{"formula": "PbGa₄O₇", "sg": "C2/c, no. 15", "xc": "r2SCAN", "bulk modulus K [GPa]": 107}
{"formula": "CaAl2Si2-type BaMg₂As₂", "xc": "r2SCAN+rVV10", "cell volume per atom [Å3/atom]": 27}
{"formula": "ZnAlON", "sg": "Pmn2₁, no. 31", "xc": "r2SCAN+rVV10", "bulk modulus K [GPa]": 182}
{"formula": "NdCuAl", "sg": "P-62m, no. 189", "xc": "r2SCAN", "cell volume per atom [Å3/atom]": 20}
{"formula": "NdMn4Si2", "sg": "Cmmm", "case": "(010) surface", "xc": "r2SCAN", "vacuum work function [eV]": 2.4}
{"formula": "AgP₁₅", "sg": "P-1, no. 2", "case": "(-111) slab", "xc": "r2SCAN+rVV10", "remark": "perhaps lowered by a distortion", "specific surface energy [J/m^2]": 0.3}
{"formula": "GdVO3", "sg": "Pnma", "case": "bands: r2scan, kelvin: 600", "xc": "r2SCAN+DMFT on the frontier bands at 600 K, paramagnetic", "band gap in the paramagnetic state (frontier-band DMFT) [eV]": 1.7, "screened local moment along a single axis in paramagnetic frontier-band DMFT [Bohr magnetons]": 2}
{"formula": "HoRh₄Si₂", "sg": "Pnma, no. 62", "case": "(102) slab", "xc": "r2SCAN", "specific surface energy [J/m^2]": 1.9}
{"formula": "NiSO₄", "sg": "Cmcm, no. 63", "case": "(011) slab", "xc": "r2SCAN", "specific surface energy [J/m^2]": 0.7}
{"formula": "BaC₄O₄", "sg": "I4/mcm, no. 140", "xc": "the study of doping limits (r2SCAN, against HSE06's band edges)", "E_CBM − E_pin for n-type doping [eV]": 1.78}
{"formula": "A15 Cr₃Ge", "xc": "PBEsol", "cell volume per atom [Å3/atom]": 12}
{"formula": "ZrCu₂Zn", "sg": "Fm-3m, no. 225", "xc": "r2SCAN+rVV10", "magnetization M [μB/atom]": 0.0}
{"formula": "CuMg₂GaS₄", "sg": "I-42m, no. 121", "xc": "r2SCAN+rVV10", "ρ [g/cm^3]": 3.16, "E_compound − E_competing phases [meV atom⁻¹]": 54, "cohesive energy of the solid [eV atom⁻¹]": 4.04}
{"formula": "ZrRu₄Ga₃", "sg": "R-3m, no. 166", "xc": "r2SCAN", "formation energy [eV atom⁻¹]": -0.5}
{"formula": "ScMgIr₂", "sg": "P4/mmm, no. 123", "xc": "r2SCAN", "remark": "−0.87 eV and −0.63 eV on other faces", "*H₂O adsorption energy ΔE from r2SCAN [eV]": -0.88}
{"formula": "V2AlN", "sg": "P63/mmc", "case": "(20-21) surface", "xc": "r2SCAN", "specific surface energy [J/m^2]": 2.0}
{"formula": "Bi₃O₃S", "sg": "R-3, no. 148", "xc": "r2SCAN", "shear modulus G [GPa]": 25, "modulus of elasticity [GPa]": 59}
{"formula": "Ru₅Rh", "sg": "Cm, no. 8", "case": "isolated Ga impurity", "xc": "r2SCAN", "solution energy of Ga [eV]": -0.40, "Ga dissolution enthalpy under solute-saturated conditions [eV]": 1.03, "ΔV_rel(Ga) [Å3]": 0.9}
{"formula": "ZnNiGeO₄", "sg": "P4₁22, no. 91", "case": "(001) slab", "xc": "r2SCAN", "remark": "may be polar", "specific surface energy [J/m^2]": 1.6}
{"formula": "Zr₁₈BeC₁₂", "sg": "Cm, no. 8", "case": "nonmagnetic calculation", "xc": "r2SCAN", "formation energy [eV atom⁻¹]": -0.8}
{"formula": "Ca₁₆GeV₁₅O₄₈", "sg": "P-1, no. 2", "xc": "r2SCAN+U", "remark": "the magnetic order is undecided", "magnetization M [μB/atom]": 0.2}
{"formula": "Na₃ZnSb₃", "sg": "C2/m, no. 12", "case": "(20-1) slab", "xc": "r2SCAN", "ΔE_ads of undissociated H₂O at the r²SCAN level [eV]": -0.62}
{"formula": "ordered GeTe₀.₇₅S₀.₂₅", "sg": "P2/c, no. 13", "xc": "r2SCAN+rVV10", "cell volume per atom [Å3/atom]": 26}
{"formula": "MoCr₂MnAl₂", "sg": "P4mm, no. 99", "case": "(001) slab", "xc": "r2SCAN", "ΔE_ads of undissociated CH₄ at the r²SCAN level [eV]": -0.06}
{"formula": "cuspidine-type Gd₄Ga₂O₉", "xc": "r2SCAN", "shear modulus G [GPa]": 61, "modulus of elasticity [GPa]": 155}
{"formula": "KLaAu₂Sb₂", "sg": "P-3m1, no. 164", "xc": "r2SCAN", "bulk modulus K [GPa]": 41}
{"formula": "YCrTeO6", "sg": "P-31c", "xc": "HSE06", "computed minimum direct band gap [eV]": 4.77, "ρ [g/cm^3]": 5.51, "E_compound − E_competing phases [meV atom⁻¹]": -22}
{"formula": "pyrite-type MgTe2", "sg": "Pa-3", "case": "(100) surface", "xc": "the study of adsorption in HSE06+D4 (starting from r2SCAN+rVV10's structures)", "ΔE_ads(CO) at the HSE06-D4 level [eV]": -0.52}
{"formula": "Na₂AgP", "sg": "P6₃/mmc, no. 194", "xc": "r2SCAN", "formation energy [eV atom⁻¹]": -0.4}
{"formula": "Ag₄CdGe₂S₇", "sg": "Cc, no. 9", "xc": "HSE06", "computed minimum direct band gap [eV]": 1.92, "computed E_gap with SO coupling [eV]": 1.86, "ρ [g/cm^3]": 4.71, "E_compound − E_competing phases [meV atom⁻¹]": 3}
{"formula": "V4SiC3", "sg": "P63/mmc", "case": "(20-21) surface", "xc": "r2SCAN", "specific surface energy [J/m^2]": 2.1}
{"formula": "ordered SrSe₀.₂₅S₀.₇₅", "sg": "C2/m, no. 12", "xc": "r2SCAN+rVV10", "formation energy [eV atom⁻¹]": -2.5}